Q: What does finite-field PBEsol give for those unreacted O-H bonds that were held in place (9 per cell) around the step O-H* + SiMe3(NMe2) → O-SiMe3* + HNMe2 on α-quartz SiO2(10-10) (7.6 vicinal silanols nm⁻²) (1.3 nm² surface cell) (remark: not checked against measurements; each bond is taken as a local mode)?
A: The total IR intensity of their stretching modes before the reaction step (electric field normal to the surface) is 22 km/mol.

Task: estimate the finite-field PBEsol result for those unreacted Si-H bonds that were held in place (8 per cell) around the step Cl* + H* → HCl(g) (at two bonded surface atoms (Si-Cl and Si-H)) on otherwise H-passivated (110) surface of Si (1.3 nm² surface cell) (remark: not checked against measurements; each bond is taken as a local mode).
Answer: total IR intensity of their stretching modes before the reaction step (electric field normal to the surface) 53 km/mol

Task: estimate the finite-field PBEsol result for those unreacted Si-H bonds that were held in place (3 per cell) around the step SiH2(g) + H* → SiH3* (at a surface Si atom at a step's edge; with very narrow terraces) on H-covered 4H-SiC(000-1) with bilayer steps (2.6 nm² cell) (remark: not checked against measurements; the product may have lower forms; each bond is taken as a local mode).
Answer: total IR absorption intensity of these bonds' stretches in the step's product state (E-field along the surface normal) 12 km/mol

Task: estimate the finite-field PBEsol result for those unreacted N-H bonds that were held in place (11 per cell) around the step N-H* + MoF6 → N-MoF5* + HF on β-Si3N4(0001) with 6.0 NH2/nm² and 6.0 NH/nm² (1.5 nm² surface cell) (remark: not checked against measurements; other bonds also changed, which the equation doesn't show; each bond is taken as a local mode).
Answer: total IR intensity of their stretching modes before the reaction step (electric field normal to the surface) 151 km/mol

Q: What does finite-field PBEsol give for those unreacted Ge-H bonds that were held in place (4 per cell) around the step Si-H* + SiMe3(NMe2) → Si-SiMe3* + HNMe2 on H-terminated Si0.5Ge0.5(100)-(2×1) (one H per dimer atom) (1.2 nm² surface cell) (remark: not checked against measurements; one random arrangement of the alloy; each bond is taken as a local mode)?
A: The total IR intensity of their stretching modes before the reaction step (electric field normal to the surface) is 101 km/mol.

Task: estimate the finite-field PBEsol result for those unreacted O-H bonds that were held in place (3 per cell) around the step O-H* + WF6 → O-WF5* + HF on amorphous InGaZnO4 slab bearing 6.9 OH per square nanometer of surface (1.2 nm² surface cell) (remark: not checked against measurements; one small patch, and a learned potential made the glass; each bond is taken as a local mode).
Answer: total IR intensity of their stretching modes before the reaction step (electric field normal to the surface) 51 km/mol